First-principles data

Task: estimate the r²SCAN+rVV10 result for CH4 on hydroxyl-covered α-Al2O3 (0001) with μ1-OH and bridging OH densities of 5.1 and 5.1 nm⁻², respectively (coverage 0.73 per nm², intact).
Answer: shortest nonbonded C···H distance between adsorbate C and surface H 2.38 Å and largest change in carbon-hydrogen bond length on adsorption 0.003 Å

Q: What does ωB97M-V//ωB97X-D3(BJ) give for the homogeneous gas reaction Ta(CH3)3Cl2 + CF3 → Ta(CH2)(CH3)2Cl2 + CHF3 (abstraction route) (remark: this method missed its lab check on activation energies)?
A: The ΔH‡ (298 K, doublet path, vs. separated reactants) is 26.2 kJ/mol.

Task: estimate the PBE0-D3(BJ)/SMD//B3LYP-D4 with no outer waters result for the aqueous conversion of [Mn(C6H5O7)(OH)(H2O)4]²⁻ (distorted octahedral, sextet, ligand bound by 1 carboxyl O, protonated at alcohol O) to [Mn(C6H5O7)(OH)(H2O)]²⁻ (trigonal bipyramidal, sextet, ligand bound by 1 alcohol OH and 2 carboxyl O, protonated at coordinated alcohol O) (balanced by liquid water; ligand, in any protonation state: citrate) (remark: not checked against measurements).
Answer: standard Gibbs free energy change at 25 °C -39.9 kJ/mol

Task: estimate the optB88-vdW//rev-vdW-DF2 result for the reaction Al(EtCp)(CH3)2* → Al(EtCp)(CH3)* + CH3* on Al/Ir-terminated IrAl(110) (remark: the same calculation in rev-vdW-DF2 missed its lab check; an adsorbate's ring lies on the surface, and has nearly left its metal).
Answer: activation barrier relative to the adsorbed reactant 0.36 eV

Task: estimate the PBEsol on HSE06 geometries result for the Al-Ta pair (Al_Hf–Ta_Hf) in ordered Hf0.5Zr0.5O2 (Pc, monoclinic) (polar orthorhombic phase, Hf and Zr in alternate (001) planes, charge +1, spin 1/2, about C1 symmetry, nucleus: O with 2 Hf at 2.02 to 2.22 Å and 1 Zr at 2.15 Å, 2.68 Å from the atom with the most spin).
Answer: isotropic hyperfine interaction with the oxygen-17 nucleus -8.08 MHz, anisotropic ¹⁷O hyperfine coupling constant b (A∥ = a + 2b) -13.6 MHz, ¹⁷O nuclear quadrupole coupling e²Qq/h 1.60 MHz and local spin population from Voronoi analysis 0.086 electrons

Task: estimate the ωB97M-V/C-PCM//B3LYP-D4 result for the aqueous cleavage of the Si-O bond of Si(OSiH3)(OH)2-OH (a cluster model of SiO2) by water (3 further explicit waters, in pure water, associative path) (remark: this method missed its lab check).
Answer: Gibbs free energy barrier at 25 °C (largest rise from the reactants or any preceding minimum) 92.1 kJ/mol and log10(k_Eyring/s⁻¹) per bond at 25 °C in pure water -3.3

Task: estimate the ωB97M(2) with measured sublimation enthalpies result for the overall reaction W(C6H6)2(g) + 3H2(g) = W(s) + C6H6(g) + 3C2H4(g) (remark: the same calculation in ωB97M-V missed its lab check).
Answer: Δ_rH(298 K) -0.90 eV

Task: estimate the r²SCAN+rVV10 on rescaled rev-vdW-DF2 geometries result for Ta in place of one Co atom 3.8 Å below the Co/Si-terminated CoSi2(110) surface (remark: the same calculation in rev-vdW-DF2 missed its lab check on pure metals; metastable, as the impurity lies lower away from the site).
Answer: incorporation energy of Ta in place of Co with respect to crystalline Ta and ferromagnetic crystalline Co 2.47 eV

Q: What does r²SCAN + T-matrix and Boltzmann transport give for antimony vacancies in zinc-blende GaSb (F-43m, cubic) (charge +1, no free-carrier scattering) (remark: this method missed its lab check on dopants that give free carriers; the defect's scattering is probably a little low; a lower structure may have been missed; this charge state may not be the stable one)?
A: The κ_ph (T = 300 K, n_def = 1 × 10¹⁷ cm⁻³) is 35.9 W/mK, the lattice thermal conductivity (LTC) with 1 × 10^18 defects/cm^3 at T = 300 K is 33.4 W/mK, the κ_ph (T = 300 K, n_def = 1 × 10¹⁹ cm⁻³) is 23.0 W/mK, the κ_latt(300 K) at a defect concentration of 1×10²⁰ cm⁻³ is 9.65 W/mK and the 300 K lattice thermal conductivity at a defect density of 1E21 cm-3 is 3.01 W/mK.

Task: estimate the HSE06 hybrid DFT result for a Mo atom occupying an Al lattice site (Mo_Al) in 2H-AlN (net spin 1 μB at charge +2 and 2 μB at charge +1) (remark: such values missed their lab check).
Answer: free-to-bound emission linewidth at 0 K (electron capture in charge state +2) 0.57 eV and emission linewidth at 0 K for hole capture by the +1 charge state 0.55 eV

Task: estimate the r²SCAN+rVV10 result for the band of the O-H stretch of OH bonded to Si (one mode per cell) at the reacting site after the step O-HfCl3* + H2O2 → O-HfCl2(OOH)* + HCl (earlier: HfCl4 binds at O-H and loses Cl as HCl) on (101)-oriented alpha-cristobalite SiO2 with 4.9 Q3 Si-OH surface sites per nm² (1.6 nm² cell) (remark: not checked against measurements; the product may have lower forms).
Answer: infrared intensity I_⊥ (per cell, field perpendicular to the surface plane) 4.5 km/mol

Q: What does PW6B95-D3(BJ)//ωB97X-D3(BJ) give for the gas-phase ligand exchange Si(CH3)2(OCH3)2 + Al(CH3)3 → Si(CH3)3(OCH3) + Al(CH3O)(CH3)2 (remark: not checked against measurements)?
A: The 298 K activation enthalpy for the singlet channel measured from the separated-reactant asymptote is 30.0 kJ/mol.

Task: estimate the HSE06 on r²SCAN geometries result for an O atom (neighbours Ga at 1.84 Å (which has 4 O), Ga at 1.87 Å (4 O), In at 2.17 Å (5 O); 2.86 Å from the defect) at an O vacancy (charge +2; the missing O was bonded to 2 Ga and 1 Zn; nearest metals Zn at 2.2 Å, In at 2.5 Å, Ga at 2.7 Å, Ga at 3.0 Å and Zn at 3.2 Å) in amorphous indium gallium zinc oxide with an atomic ratio of In:Ga:Zn = 2:3:1 (remark: such values missed their lab check; a learned potential made the glass).
Answer: nuclear quadrupole coupling constant C_Q of ¹⁷O 5.52 MHz and asymmetry parameter of the nuclear quadrupole interaction 0.39

Task: estimate the rev-vdW-DF2 result for the reaction cyclo[CCCHCHCH]* → cyclo[CCCCHCH]* + H* on Si/Ti-terminated Ti5Si3(0001) (remark: not checked against measurements; the program warned about an electronic state).
Answer: reaction energy with each species adsorbed separately -0.99 eV

Task: estimate the RPBE ΔSCF on r²SCAN+rVV10 geometries result for a Cl atom (in Cl3Si; bonded to Si) of the adsorbed product of the step SiCl3* → SiCl2* + Cl* (earlier: Si2Cl6 dissociates at its bond to SiCl3; SiCl3 = trichlorosilyl) on TiN(100) (clean surface) (coverage 0.86 per nm²) (remark: its lab check passed, but had no case like this; the program warned about the relaxation's electronic state; the product may have lower forms; a charge-transfer final state, so the main line may lie higher).
Answer: Cl 2p3/2 core-level binding energy relative to E_F (calibrated against one experimental peak) 199.66 eV

Task: estimate the rev-vdW-DF2 result for a cluster of 3 Sb atoms on a 4H-SiC(0001) surface whose top-layer Si atoms are each terminated by a single H (lowest form found, unreacted with the surface) (remark: the same calculation in r2SCAN+rVV10 missed its lab check; rests on an intact structure that is metastable against reacting with the surface).
Answer: per-atom dissociation energy of the supported cluster into isolated adatoms 1.86 eV and energy cost of splitting off one atom as an isolated adatom 2.35 eV

Task: estimate the ωB97M-V/SMD//B3LYP-D4 result for the first transition state in the aqueous cleavage of the Si-O bond of Si(CH3)F2-OSiH3 (a cluster model of a low-k organosilicate) by F⁻ (3 further explicit waters, etchant at 1 mol/L, associative path; at this point: Si-F forms).
Answer: Si(central)–O(leaving) Wiberg index 0.75, central Si atomic charge (IAO) 1.92 e, IAO partial charge of the leaving oxygen atom -1.01 e and Wiberg bond index (WBI) for the incipient Si–F bond 0.15

Task: estimate the r²SCAN with HSE06 band edges result for K on Y's site in YAG (Y3Al5O12) (Ia-3d) (in the growth that favours it most, with chemical potentials relative to the elements of -2.39 eV for K and -8.37 eV for Y) (remark: not checked against measurements).
Answer: formation energy in the -2 charge state with the Fermi level at the valence band maximum 7.75 eV and formation energy for E_F in the middle of the band gap 1.50 eV

Task: estimate the r²SCAN ΔSCF result for a Zn atom (neighbours O at 1.86 and 1.97 Å; H at 1.57 Å; nearest metal Ga at 2.99 Å; 1.57 Å from the defect) at an O vacancy with one H 3.7 Å away (charge -1; as H on metal; the missing O was bonded to 1 In and 2 Zn; the metals nearest to the vacant site are In at 1.7 Å, Zn at 1.8 Å, Zn at 1.9 Å, Zn at 2.5 Å and Zn at 3.2 Å) in a-InGaZnO4 at a low density of 5.24 g/cm³ (remark: not checked against measurements; a learned potential made the glass; metals trap two of the electrons, and in HSE06 such forms are almost never as stable as charge +1; without the cell's charged background, about 0.2 eV higher per unit of positive charge).
Answer: ΔBE(Zn 2p) relative to the Zn mean in the defect-free film 0.57 eV

Q: What does ωB97X-D3(BJ) give for the ligand redistribution MoH3Cl2(g) + AlH3(g) → MoH4Cl(g) + AlH2Cl(g)?
A: The ΔS_rxn at 298 K and 1 bar is 14.0 J/(mol K) and the ΔZPE of reaction is 2.8 kJ/mol.

Task: estimate the LC-ωPBE-D3(BJ)/SMD//B3LYP-D4 result for the aqueous cleavage of the Ti-O bond of Ti(OH)3-OTi(OH)3 (a cluster model of TiO2) by OH⁻ (2 further explicit waters, etchant at 1 mol/L, hydrolysis) (remark: this method missed its lab check; includes the metal's uptake of water; the metal may hold too few waters; forms with a further bridge, which can be much lower, were left out).
Answer: complexation free energy at 25 °C (reactant complex minus separated reactants) -49.7 kJ/mol, free energy barrier to Ti–O bond breaking measured from the isolated reactants at 25 °C -13.6 kJ/mol and ΔG of the product complex vs. separated reactants (25 °C) -28.4 kJ/mol

Task: estimate the LAK on r²SCAN geometries result for an O atom (bonded to 4 Zn; 3.67 Å from the defect) at an O vacancy holding one H (charge +1; as H on metal; the missing O was bonded to 1 In and 3 Zn; nearest metals In at 2.0 Å, Zn at 2.1 Å, Zn at 2.3 Å, Zn at 3.1 Å and Zn at 3.2 Å) in amorphous In-Zn oxide (In:Zn = 1:5) (remark: such values missed their lab check; a learned potential made the glass).
Answer: nuclear quadrupole coupling constant C_Q of ¹⁷O -2.00 MHz

Q: What does RPBE//rev-vdW-DF2 give for H2* on NH-precovered Rh(111), 7.9 NH nm⁻² (1.01 nm² cell) (remark: a rough estimate, and no saddle)?
A: The E_pen through the adlayer (relative to the gas phase) is 0.63 eV.

Q: What does r²SCAN + T-matrix and Boltzmann transport give for a Bi atom occupying a Ga lattice site (Bi_Ga) in beta-Ga2O3 (C2/m, monoclinic) (octahedral Ga site, neutral, 1e20 defects/cm³, averaged over directions) (remark: this method missed its lab check)?
A: The κ_lat at 300 K with the defects modeled as pure mass disorder is 15.1 W/mK and the phonon thermal conductivity at 300 K with defect-induced force-constant changes but no mass difference is 14.2 W/mK.

Task: estimate the RPBE//rev-vdW-DF2 result for Si2H6/C54-TiSi2(111) (Si termination, I precoverage 5.9 nm⁻²) (1.36 nm² cell) (remark: the same calculation in rev-vdW-DF2 missed its lab check on clean surfaces; the layer has a lower arrangement that the search missed).
Answer: ΔE_ads (negative for stable adsorption) 0.38 eV

Task: estimate the r²SCAN+rVV10 result for Hf(NMe2)4 adsorbed on β-Si3N4(10-10) with 4.5 NH2 and 4.5 NH per nm² (coverage 0.76 per nm², intact).
Answer: energy cost of deforming the surface to its adsorbed geometry 0.82 eV, ΔE_def of the adsorbate 1.44 eV, adsorbate-surface interaction energy E_int at the adsorbed geometry -3.43 eV and E_c^nl contribution to E_ads -0.78 eV

Task: estimate the DD-PBE0 on HSE06 geometries result for the Y-Y pair (Y_La–Y_La) in hexagonal La2O3 (charge +1, spin 1/2, about Cs symmetry, nucleus: La with 7 O at 2.35 to 2.74 Å, 4.76 Å from the atom with the most spin).
Answer: local spin population from Voronoi analysis 0.003 electrons

Task: estimate the HSE06 hybrid DFT result for an O vacancy near the interface of amorphous HfO2 on amorphous Al2O3 (1.9 Å into the amorphous Al2O3 from interface 1, at a site bonded to 3 Al) (remark: one site in one model; not converged with the cell's size; a lower structure may be missing; this method missed its lab check).
Answer: U_eff (q = +1) -0.86 eV

Q: What does HSE06 on r²SCAN geometries give for a Ga atom (bonded to 4 O; 3.99 Å from the defect) at an O vacancy holding one H (charge +1; as H on metal; the missing O was bonded to 1 Ga and 3 Zn; nearest metals Zn at 1.8 Å, Zn at 1.8 Å, Zn at 2.2 Å, Ga at 2.7 Å and Zn at 3.3 Å) in amorphous indium gallium zinc oxide with an atomic ratio of In:Ga:Zn = 1:1:2 (remark: such values missed their lab check; a learned potential made the glass; the sign means little, as η is near 1)?
A: The ⁷¹Ga quadrupole coupling C_Q (eQV_zz/h) is -12.9 MHz.

Q: What does GGA-PBEsol give for perovskite-structured NaTaO3 ((111) film at 0% biaxial strain, space group Pnma, pseudocubic axes a ≤ b ≤ c, single domain at 0 K and fixed strain) (remark: the same calculation in r2SCAN+rVV10 missed its lab check; functionals give different space groups; the soft mode is very sensitive to the pseudopotentials)?
A: The smallest eigenvalue of the static dielectric tensor is 139, the middle eigenvalue of ε_static is 175 and the maximum principal static relative permittivity is 179.

Task: estimate the HSE06 hybrid DFT result for an O vacancy with added SH near the interface of amorphous SiO2 on amorphous InGaZnO4 (0.8 Å into the amorphous InGaZnO4 from interface 1) (remark: one site in one model; the passivant doesn't stay bonded at the defect; this method missed its lab check).
Answer: isotropic 33S hyperfine parameter at the most spin-polarized atom in charge state +6 24.1 MHz

Q: What does harmonic transition-state theory on rev-vdW-DF2 give for the reaction N2O* → N2* + O* on Ru(0001) precovered with 9.8 O per nm² (1.02 nm² cell) (remark: this method missed its lab check on clean surfaces' barriers; the barrier may be too high, as the path starts above the reactants' lowest state)?
A: The log10 of the forward rate constant in s⁻¹ at 200 °C is 8.3, the log10 of the forward rate constant in s⁻¹ at 300 °C is 8.9, the log10 of the forward rate constant in s⁻¹ at 400 °C is 9.4, the log10 of the backward rate constant in site⁻¹ s⁻¹ at 300 °C and unit coverages is -10.5 and the log₁₀ of the reaction probability per gas-surface collision at 300 °C, without blocking by the layer is -0.7.